Computed values

At the r2SCANh level, In4S2Te3Se (P1) (remark: doubtful: it includes the strain energy of another functional's geometry) shows an energy of mixing from In2STe2 and In2SSe2 in the Imm2 structure of 5.121 meV/atom.